{"compound": "SnO2", "space_group": "C2/c, No. 15", "method": "PBE", "remark": "doubtful", "reciprocal of the direction-averaged inverse hole effective mass [m_e]": 1.434}
{"compound": "monoclinic WO3", "space_group": "P2_1/c, No. 14", "method": "r2SCAN", "remark": "doubtful", "reciprocal of the direction-averaged inverse hole effective mass [m_e]": 1.868}
{"compound": "W3S5Se", "system": "2D slab, uniaxial ε = +1.5% along the shortest lattice translation", "method": "GLLB-SC", "remark": "doubtful", "reciprocal of the direction-averaged inverse hole effective mass [m_e]": 1.997}
{"compound": "Al3InP4", "space_group": "P3m1, No. 156", "system": "biaxially strained by +3% in the (11-20) plane, cell otherwise fixed", "method": "PBEsol", "reciprocal of the direction-averaged inverse hole effective mass [m_e]": 0.319}
{"compound": "orthorhombic TiBaO3", "method": "PBEsol", "remark": "doubtful", "reciprocal of the direction-averaged inverse hole effective mass [m_e]": 1.155}
{"compound": "Ge5HfN8", "space_group": "Pm, No. 6", "method": "PBE", "remark": "doubtful", "reciprocal of the direction-averaged inverse hole effective mass [m_e]": 1.660}
{"compound": "beta-HgCu2I4", "space_group": "I-42m, No. 121", "system": "(100) biaxial strain, ε = -1.2%", "method": "LDA", "reciprocal of the direction-averaged inverse hole effective mass [m_e]": 0.372, "elastic strain energy [meV per atom]": 0.712, "mean in-plane stress σ∥ (positive = tensile) [GPa]": -0.337}
{"compound": "Sn2TiS3Se3", "space_group": "P3m1, No. 156", "method": "r2SCAN", "reciprocal of the direction-averaged inverse hole effective mass [m_e]": 0.238}
{"compound": "GaCrO3", "space_group": "R32, No. 155", "method": "PBEsol", "remark": "doubtful", "reciprocal of the direction-averaged inverse hole effective mass [m_e]": 3.685}
{"compound": "AlLuO3", "space_group": "R32, No. 155", "method": "r2SCAN", "remark": "doubtful", "reciprocal of the direction-averaged inverse hole effective mass [m_e]": 1.620}
{"compound": "Al3P2As", "space_group": "Pmm2", "method": "PBEsol", "reciprocal of the direction-averaged inverse hole effective mass [m_e]": 0.413}
{"compound": "Al3BP4", "space_group": "R3m, No. 160", "method": "LDA", "reciprocal of the direction-averaged inverse hole effective mass [m_e]": 0.342}
{"compound": "ZnMgO2", "space_group": "Ima2, No. 46", "system": "uniaxial ε_[010] = +2.25%, ε⊥ = 0", "method": "vdW-DF-C09", "reciprocal of the direction-averaged inverse hole effective mass [m_e]": 0.780, "elastic strain energy [meV per atom]": 3.587, "uniaxial stress (tension positive) [GPa]": 4.261}
{"compound": "ZnCd3Te2Se2", "space_group": "Cmm2, No. 35", "method": "LDA", "reciprocal of the direction-averaged inverse hole effective mass [m_e]": 0.128}
{"compound": "GeSiN2O", "space_group": "Cc, No. 9", "system": "(010) biaxial strain, ε = +1.5%", "method": "PBEsol", "remark": "doubtful", "reciprocal of the direction-averaged inverse hole effective mass [m_e]": 4.029, "elastic strain energy [meV per atom]": 4.526}
{"compound": "Ga3PAs2", "space_group": "P3m1", "system": "at 2 GPa", "method": "PBE", "reciprocal of the direction-averaged inverse hole effective mass [m_e]": 0.135}
{"compound": "Be2HgS3", "space_group": "P6_3mc, No. 186", "method": "RPBE", "reciprocal of the direction-averaged inverse hole effective mass [m_e]": 0.559}
{"compound": "InLiCs2Cl4", "space_group": "P4mm, No. 99", "method": "PW91", "reciprocal of the direction-averaged inverse hole effective mass [m_e]": 3.008}
{"compound": "TiPtS2Se2", "space_group": "P2/m", "method": "r2SCAN", "remark": "doubtful: the gap is so narrow that the bands may be inverted", "reciprocal of the direction-averaged inverse hole effective mass [m_e]": 0.379}
{"compound": "SnZnCdO4", "space_group": "Pmma, No. 51", "system": "uniaxially strained by -1.5% along [001]", "method": "PBEsol", "remark": "doubtful", "reciprocal of the direction-averaged inverse hole effective mass [m_e]": 2.977}
{"compound": "HfZrPb2O6", "space_group": "R3m, No. 160", "system": "uniaxially strained by -0.8% along [0001]", "method": "GLLB-SC", "reciprocal of the direction-averaged inverse hole effective mass [m_e]": 0.922}
{"compound": "PtCs2C2", "space_group": "P-3m1, No. 164", "system": "uniaxially strained by +3% along [0001]", "method": "SCAN", "remark": "doubtful", "reciprocal of the direction-averaged inverse hole effective mass [m_e]": 0.453}
{"compound": "LiCuHgI4", "space_group": "P222", "method": "mBJ", "reciprocal of the direction-averaged inverse hole effective mass [m_e]": 1.803}
{"compound": "LiNbO3-type TaLiO3", "system": "uniaxially strained by +1.5% along [11-20]", "method": "PW91", "remark": "doubtful", "reciprocal of the direction-averaged inverse hole effective mass [m_e]": 2.174}
{"compound": "cubic CaTiO3", "space_group": "Pm-3m", "system": "at 3 GPa", "method": "LDA", "remark": "doubtful", "reciprocal of the direction-averaged inverse hole effective mass [m_e]": 1.087}
{"compound": "InGa2AlO6", "space_group": "R3", "method": "PBE", "reciprocal of the direction-averaged inverse hole effective mass [m_e]": 1.681}
{"compound": "AlGaIn2O6", "space_group": "R3, No. 146", "method": "PBE", "reciprocal of the direction-averaged inverse hole effective mass [m_e]": 1.900}
{"compound": "MgZn5O6", "space_group": "Cm", "method": "PBE", "reciprocal of the direction-averaged inverse hole effective mass [m_e]": 0.571}
{"compound": "AlScO3", "space_group": "Cm, No. 8", "method": "PBEsol", "remark": "doubtful", "reciprocal of the direction-averaged inverse hole effective mass [m_e]": 8.297}
{"compound": "Ba4ZrTiSn2O12", "space_group": "I4/mmm", "system": "+2% biaxial strain in the (100) plane, other dimensions held", "method": "PBEsol", "remark": "doubtful", "reciprocal of the direction-averaged inverse hole effective mass [m_e]": 1.294, "elastic strain energy [meV per atom]": 12.13}
{"compound": "Hf2CaPbO6", "space_group": "P4/mmm, No. 123", "system": "1.5 GPa", "method": "PBEsol", "reciprocal of the direction-averaged inverse hole effective mass [m_e]": 0.514}
{"compound": "AlGaO3", "space_group": "I4/mcm, No. 140", "method": "PBE", "reciprocal of the direction-averaged inverse hole effective mass [m_e]": 1.269}